Simulation summary

| Crystal | Symmetry | System | Functional | Remark | Result |
|---|---|---|---|---|---|
| bare Al(111) | - | band of the antisymmetric Al-N stretch of N bonded to two Al and two C (mixed with the skeletal bend at N bonded to two Al and two C; one mode per cell) at the reacting site before the step SiMe3* → SiMe2* + Me* (earlier: SiMe3(NMe2) dissociates at its bond to NMe2), 1.1 nm² cell | r2SCAN+rVV10 | not checked against measurements | out-of-plane IR intensity per cell 1.0 km/mol |
| amorphous 1:1:2 indium-gallium-zinc oxide | - | O atom (bonded to 2 Ga and 1 Zn; 3.19 Å from the defect) at an O vacancy (charge +2; the missing O was bonded to 4 Zn; nearest metals Zn at 2.2 Å, Zn at 2.5 Å, Zn at 2.6 Å, Ga at 3.3 Å and Ga at 3.6 Å) | LAK on r2SCAN geometries | such values missed their lab check; a learned potential made the glass | ¹⁷O NMR quadrupolar coupling parameter C_Q 5.88 MHz |
| near-interface O vacancy in the nitrided SiO2/4H-SiC system on the polar (0001) and (000-1) faces | - | 0.6 Å into the amorphous SiO2 from interface 2, the C face, (000-1), of 4H-SiC against nitrided SiO2, total charge 0, reaction: Si-C + H2 → Si-H + H-C | r2SCAN+rVV10 + transition-state theory with a kT/h prefactor | one path at one site in one model; may include a change elsewhere in the stack; the reactants have a lower arrangement; not checked against measurements | log10(kf/s⁻¹) with zero-point energy correction at 125 °C -12.3; log10(kf/s⁻¹) with zero-point energy correction at 400 °C -1.8 |
| the gas-phase dissociation PdCl2(cod) → PdCl2 + cod | - | cod: 1,5-cyclooctadiene | B2GP-PLYP-D3(BJ)//ωB97X-D3(BJ) | not checked against measurements | dissociation energy at 0 K 3.18 eV |
| the reaction Ir(hfac)* + H* → Ir* + Hhfac* on Ir(111) | - | Hhfac: hexafluoroacetylacetone (enol), hfac: hexafluoroacetylacetonate | RPBE//rev-vdW-DF2 | only an estimate, as no saddle converged | E_act vs. separately adsorbed reactants 2.85 eV |
| SiH3SiH2 adsorbed on Si-terminated IrSi(011) (axes b < a < c) with 8.9 Cl per nm² adsorbed beforehand | - | 1.57 nm² of surface per periodic cell | RPBE//rev-vdW-DF2 | the same calculation in rev-vdW-DF2 missed its lab check on clean surfaces; an adsorbate has partly split | adsorption energy relative to that on the clean surface (positive = destabilized) 1.34 eV |
| cristobalite-like GeSe2 | I-42d | Ag(Ge) | HSE | this charge state isn't settled | shortest Ag–Se separation, defect charge -3 2.62 angstrom; Ag displacement from the ideal lattice site, charge state -3 0.02 angstrom |
| removal of CO from gaseous Mn(NH2)(CO)3 to leave Mn(NH2)(CO)2 | - | - | ωB97M-V//ωB97X-D3(BJ) | not checked against measurements; unsure, as CCSD(T) disagrees; a ground state's spin is unsure | dissociation energy at 0 K 0.83 eV |
| Mn diffusion along the Σ7 (111) twist grain boundary in fcc Cu | - | - | r²SCAN | this method missed its lab check | segregation energy from the energetically most favorable site in bulk copper (negative if exothermic) -0.06 eV |
| amorphous In-Zn oxide (In:Zn = 5:1) | - | Zn atom (bonded to 4 O; 2.29 Å from the defect) at an O vacancy (charge +2; the missing O was bonded to 2 In and 2 Zn; nearest metals Zn at 2.3 Å, In at 2.4 Å, In at 2.4 Å, Zn at 2.7 Å and In at 3.8 Å) | HSE06 on r2SCAN geometries | such values missed their lab check; a learned potential made the glass | ⁶⁷Zn C_Q 38.9 MHz |
| the reaction BHI2* → BHI* + I* on Mo(110) | - | - | RPBE//rev-vdW-DF2 | no saddle, as the path falls straight to the products; further bonds break past the saddle | energy of the highest point on the proposed path relative to the adsorbed reactant 0.11 eV; maximum energy along the proposed reaction path, relative to the gas-phase reactant -0.22 eV |
| ordered GeSe0.75S0.25 | P-1 | Pd(i), alloy with ordered site occupancies | HSE | a lower state may be missing; a further charge may be stable; this method missed its lab check | lower limit of the stable charge states 0.00 e |
| interstitial hydrogen in amorphous indium silicon zinc oxide (In:Si:Zn = 3:1:2) | - | mean across samples | HISS + transition-state theory with r2SCAN prefactors | a learned potential made the glass; the activation energy is too high, to judge by measurements on In-Ga-Zn oxides | effective activation energy of defect diffusion, charge state +1, 100 to 400 °C 1.24 eV |
| single interstitial Ag atom in a-TiO2 | - | q = +2, EF = Eg/2 above the VBM, average of the lowest-energy sites of all cells | r²SCAN | not checked against measurements; a learned potential made the glass; charge or spin leaves the guest in some cells | formation energy in the Ag-rich limit (bulk Ag reference) 0.59 eV; formation energy with μ_Ag set to the energy of an isolated Ag atom -2.28 eV |
| adsorbate-free β-Ga2O3(010) | - | surface Ga atom (bonded to 3 O, and to O of the adsorbate; 0.1 Å below the adsorbate-free surface's top heavy atom) beside the adsorbed product of the step H2O → OH* + H* (H2O dissociates at a bond to H), surface concentration Γ = 0.73 nm⁻² | r2SCAN on r2SCAN+rVV10 geometries | the surface is metastable, as it has a lower form; the product may have lower forms | atoms-in-molecules (AIM) charge on Ga in the ground state 1.92 e; Q_Bader of Ga (final state, incl. core-hole charge) 2.31 e |
| Ga/P co-substituted Pca2₁ Hf0.5Zr0.5O2 (Ga on 3.12% of cation sites, P on 3.12% of cation sites) | - | fully relaxed, single Hf15Zr15GaPO64 SQS | HSE | not checked against measurements | theoretical E_gap (counting any defect levels) 5.59 eV |
| amorphous 4:1:1 indium-gallium-zinc oxide | - | O atom (bonded to 3 In and 1 Zn; 2.96 Å from the defect) at interstitial H (charge +1; as a hydroxyl; nearest metals Zn at 2.3 Å, Ga at 2.5 Å, In at 2.6 Å, In at 3.4 Å and In at 3.4 Å) | r²SCAN | not checked against measurements; a learned potential made the glass; includes a lasting rearrangement of the glass; without the cell's charged background, about 0.2 eV higher per unit of positive charge; with the core hole its sign may differ | initial-state ΔBE(O 1s) vs. the O mean in the defect-free film 0.12 eV; O 1s binding energy shift without final-state effects, relative to the same atom in the absence of the defect -0.04 eV |
| bare Ta(110) | - | ordered monolayer of the amine C10H6F17N (R-NH2 → RNH2*, R = 1H,1H,2H,2H-perfluorodecyl), 3.72 molecules per nm², 2 per cell | optB88-vdW on rev-vdW-DF2 geometries | not checked against measurements | SAM formation energy per molecule vs the unfunctionalized surface and gas-phase precursor (negative if exothermic) -2.20 eV |
| alpha-Al2O3 | R-3c | (Cl(O) + Ca(Al)) complex, minimum-energy configuration at every charge state | r²SCAN | not checked against measurements | P_min (q = 0), lowest principal value of the elastic dipole tensor Pij (P > 0 for expansion) 24.4 eV; intermediate principal elastic dipole component, charge 0 (sign convention: positive = expansive) 39.4 eV; largest principal value of the elastic dipole tensor in charge state 0 (positive for lattice expansion) 43.9 eV |
| amorphous form of In2O3 | - | In atom (bonded to 5 O; 3.95 Å from the defect) at an O vacancy with one H 3.8 Å away (charge -1; as H on metal; the missing O was bonded to 3 In; the metals nearest to the vacant site are In at 1.8 Å, In at 1.9 Å, In at 2.2 Å, In at 3.5 Å and In at 3.5 Å) | r²SCAN | such values missed their lab check, which had only other elements; a learned potential made the glass; it may ionize in a larger cell; metals trap two of the electrons, and in HSE06 such forms are almost never as stable as charge +1 | QCC C_Q for In-115 227 MHz; electric field gradient asymmetry parameter 0.65 |
| orthorhombic Hf0.5Zr0.5O2(100) film on an amorphous SiO2 substrate | - | Hf atom (bonded to 1 H at 1.90 Å and 7 O at 2.02 to 2.54 Å; bonded to the added H; 0.8 Å into the orthorhombic Hf0.5Zr0.5O2 from the interface) at an O vacancy with added 2 H (charge 0; 0.9 Å into the orthorhombic Hf0.5Zr0.5O2 from the interface) in a stack | HSE | one small model of the interface; the alloy is an ordered stand-in | IAO partial charge on Hf in the ground state 1.58 e |
| amorphous In-Ga-Zn oxide (In:Ga:Zn = 3:2:1) | - | Ga atom (bonded to 4 O; 3.81 Å from the defect) at interstitial H (charge -1; as H on metal; nearest metals Zn at 1.7 Å, Zn at 1.8 Å, Ga at 3.1 Å, Zn at 3.1 Å and Ga at 3.2 Å) | r²SCAN | not checked against measurements; a learned potential made the glass; usually not the lowest form at this charge; without the cell's charged background, about 0.2 eV higher per unit of positive charge; with the core hole its sign may differ | initial-state ΔBE(Ga 1s) vs. the Ga mean in the defect-free film -0.42 eV; Ga 1s binding energy shift without final-state effects, relative to the same atom in the absence of the defect -0.18 eV |
| HfO2 | Pca21 | Mg on Hf's site next to Ta on Hf's site, charge -2, spin 1/2, about C1 symmetry, nucleus: O with 3 Hf at 2.11 to 2.20 Å and 1 Ta at 2.24 Å, 2.24 Å from the atom with the most spin | PBEsol on HSE06 geometries | the electron may be partly the host's own | ¹⁷O A_iso 0.48 MHz; uniaxial hyperfine constant b of the oxygen-17 nucleus (A∥ = a + 2b) -4.07 MHz; e²qQ/h for ¹⁷O -0.75 MHz; net spin within the atom's Voronoi cell 0.046 electrons |
| 4H-SiC | P6_3mc | (F(i) + Ti(Si)) complex, 4H polytype, charge +1, on the Si site with 4 C at 1.88 to 1.89 Å, atom: C with 1 F at 1.45 Å and 3 Si at 1.87 Å, 1.4 Å from the defect | PBEsol ΔSCF on r2SCAN geometries | such values missed their lab check | carbon 1s core-electron binding energy minus its value at the same site in the defect-free lattice 2.46 eV; ΔEB(C 1s) relative to the perfect-crystal C site average 2.48 eV |